Compound & Space group & Case & Functional & Remark & Result \\
\hline
tungsten monocarbide & P$\bar{6}$m2 & unsupported nanowire of diameter 0.83 nm with its axis along [10$\bar{1}$0], made, 26 atoms per unit cell, composition W$_{13}$C$_{13}$ & PBEsol + non-self-consistent spin-orbit coupling on rescaled r²SCAN geometries & run without spin, though it may be magnetic & Fermi-level DOS per atom 0.616 states/(eV atom) \\
MoSi2 & I4/mmm & free-standing 1.17 nm thick (001) film, 9 atomic layers, both faces Si-terminated and cut 1.29 Å above the next Mo layer, with 9.7 F atoms/nm² adsorbed in an ordered layer on the top face & RPBE on rescaled r²SCAN geometries & - & N(E$_F$) per atom of the conductor 0.305 states/(eV atom) \\
trimolybdenum silicide & Pm$\bar{3}$n & disorder due to antisite defects, LRO parameter 0.75, ordered = 1, random = 0 & PBEsol & - & Fermi-level DOS per atom 0.58 states/(eV atom); per-atom energy increase over the pristine crystal 0.148 eV per atom \\
titanium(III) nitride & Fm$\bar{3}$m & randomly located nitrogen vacancy defects (V_N), 2.9 defects per 100 lattice sites, i.e. 6% of the N sublattice & r²SCAN on PBEsol geometries & - & Fermi-level DOS per atom 0.39 states/(eV atom) \\
ZrN & Fm-3m & free-standing 0.81 nm diameter [110] nanowire, 14 atoms per repeat, as Zr7N7 & RPBE on rescaled r²SCAN geometries & - & Fermi-level DOS per atom 0.360 states/(eV atom) \\
gold & Fm$\bar{3}$m & unsupported nanowire of diameter 0.77 nm with its axis along [111], made, 19-atom repeat unit & PBEsol + non-self-consistent spin-orbit coupling on rescaled r²SCAN geometries & partly reconstructed from the ideal cut & Fermi-level DOS per atom 0.372 states/(eV atom) \\
CuAl2 & I4/mcm & free-standing 0.99 nm thick (110) film, 9 atomic layers, both faces Al-terminated and cut 1.35 Å above the next Al layer, with 4.9 F atoms/nm² adsorbed in an ordered layer on the top face & r2SCAN & - & N(E$_F$) per atom of the conductor 0.323 states/(eV atom) \\
NiSi & Pnma & randomly placed interstitial C atoms, 12.0 per 100 lattice sites, begun on the site that a DFT search chose & r²SCAN on PBEsol geometries & the interstitials may not be on their most stable site; a cell changed shape, which a film might not allow; not fully relaxed & Fermi-level DOS per atom 0.31 states/(eV atom) \\
copper & Fm$\bar{3}$m & unsupported nanowire of diameter 1.99 nm with its axis along [110], made, 69-atom repeat unit & PBEsol on rescaled r²SCAN geometries & - & Fermi-level DOS per atom 0.348 states/(eV atom) \\
elemental rhodium & Fm$\bar{3}$m & freestanding 1.1 nm (111) film, slab of 5 atomic layers, ordered F adlayer (8 atoms/nm²) on the top surface & PBEsol on rescaled r²SCAN geometries & - & N(E$_F$) per atom of the conductor 1.36 states/(eV atom) \\
PtAl & P213 & free-standing 0.73 nm thick (100) film, 6 atomic layers, both faces Al/Pt-terminated and cut 0.92 Å above the next Al/Pt layer & r2SCAN & - & Fermi-level DOS per atom 0.322 states/(eV atom) \\
tantalum(IV) carbide & Fm$\bar{3}$m & sulfur atoms randomly occupying carbon lattice sites, 2.9 defects per 100 lattice sites, i.e. 6% of the C sublattice & r²SCAN on PBEsol geometries & - & Fermi-level DOS per atom 0.31 states/(eV atom) \\
amorphous Al8Mo3 & - & melt-quenched & LDA on PBEsol geometries & a learned potential made the glass & g(E$_F$) 0.45 states/(eV atom); energy above the C2/m crystal 0.276 eV/atom \\
titanium monoaluminide & P4/mmm & freestanding 1.02 nm (001) film, orientation relative to the four-atom cell axes, 5 atomic planes with aluminum as the outermost plane on each side & r2SCAN & - & Fermi-level DOS per atom 0.826 states/(eV atom) \\
tantalum(III) nitride & P$\bar{6}$m2 & oxygen atoms randomly occupying nitrogen lattice sites, 2.9 defects per 100 lattice sites, i.e. 6% of the N sublattice & LDA on PBEsol geometries & - & Fermi-level DOS per atom 0.065 states/(eV atom) \\
HfN & Fm-3m & randomly placed Hf vacancies, 2.9 per 100 lattice sites, or 6% of the Hf sites & PBEsol & - & Fermi-level DOS per atom 0.27 states/(eV atom) \\
ruthenium monoaluminide & Pm$\bar{3}$m & random distribution of interstitial hydrogen, 11.8 for every 100 atomic sites of the perfect crystal & PBEsol & - & Fermi-level DOS per atom 0.66 states/(eV atom) \\
TaSi$_2$ as a non-crystalline solid & - & liquid-quenched & r²SCAN on PBEsol geometries & a learned potential made the glass & g(E$_F$) 0.37 states/(eV atom); energy above the P6222 crystal 0.402 eV/atom \\
osmium & P6$_3$/mmc & freestanding 1.9 nm (10$\bar{1}$0) film, 16-atomic-layer slab, Os-terminated on both sides with an unrelaxed first interlayer spacing of 0.79 Å & PBEsol on rescaled r²SCAN geometries & functionals differ widely on its moments & Fermi-level DOS per atom 0.821 states/(eV atom) \\
Al3Sc & Pm-3m & randomly placed interstitial H atoms, 2.9 per 100 lattice sites, begun on the site that a DFT search chose & PBEsol & the interstitials may not be on their most stable site & Fermi-level DOS per atom 0.34 states/(eV atom) \\
rhodium aluminide & Pm$\bar{3}$m & disorder due to antisite defects, LRO parameter 0.51, ordered = 1, random = 0 & r²SCAN on PBEsol geometries & the lattice partly rebuilt itself on relaxing; a cell changed shape, which a film might not allow; not fully relaxed & Fermi-level DOS per atom 0.46 states/(eV atom); per-atom energy increase over the pristine crystal 0.420 eV per atom \\
NbSi2 & P6222 & free-standing 0.45 nm diameter [10-10] nanowire, 9 atoms per repeat, as Nb3Si6 & PBEsol on rescaled r²SCAN geometries & partly reconstructed from the ideal cut & Fermi-level DOS per atom 0.480 states/(eV atom) \\
iridium monosilicide & Pnma & random distribution of interstitial oxygen, 12.0 for every 100 atomic sites of the perfect crystal & r²SCAN on PBEsol geometries & a cell changed shape, which a film might not allow & Fermi-level DOS per atom 0.24 states/(eV atom) \\
molybdenum monophosphide & P$\bar{6}$m2 & freestanding 4.93 nm (0001) film, 31-layer slab, Mo-terminated on both sides & RPBE on rescaled r²SCAN geometries & - & Fermi-level DOS per atom 0.484 states/(eV atom) \\
cobalt metal & P6$_3$/mmc & freestanding 1.39 nm (0001) film, number of atomic layers N = 7 & PBEsol & - & Fermi-level DOS per atom 0.852 states/(eV atom) \\
molybdenum & Im$\bar{3}$m & freestanding 2.9 nm (110) film, number of atomic layers N = 13 & r2SCAN & - & Fermi-level DOS per atom 0.620 states/(eV atom) \\
tungsten silicide & I4/mmm & unsupported nanowire of diameter 0.48 nm with its axis along [110], made, 6 atoms per unit cell, composition W$_2$Si$_4$ & PBEsol on rescaled r²SCAN geometries & partly reconstructed from the ideal cut; run without spin, though it may be magnetic & Fermi-level DOS per atom 0.541 states/(eV atom) \\
IrAl & Pm-3m & free-standing 0.42 nm thick (110) film, 2 atomic layers & PBEsol + non-self-consistent spin-orbit coupling on rescaled r²SCAN geometries & - & Fermi-level DOS per atom 0.920 states/(eV atom) \\
elemental tantalum & Im$\bar{3}$m & unsupported nanowire of diameter 0.44 nm with its axis along [110], made, 4-atom repeat unit & PBEsol + non-self-consistent spin-orbit coupling on rescaled r²SCAN geometries & run without spin, though it may be magnetic & Fermi-level DOS per atom 1.21 states/(eV atom) \\
dinickel silicide & Pnma & nickel atoms randomly occupying silicon lattice sites, 3.1 defects per 100 lattice sites, i.e. 9% of the Si sublattice & PBEsol & - & Fermi-level DOS per atom 0.44 states/(eV atom) \\
NiAl & Pm-3m & free-standing 1.42 nm thick (110) film, 7 atomic layers & RPBE on rescaled r²SCAN geometries & - & Fermi-level DOS per atom 0.520 states/(eV atom) \\
tantalum heminitride & P$\bar{3}$m1 & molybdenum atoms randomly occupying tantalum lattice sites, 3.0 defects per 100 lattice sites, i.e. 5% of the Ta sublattice & LDA on PBEsol geometries & - & Fermi-level DOS per atom 0.40 states/(eV atom) \\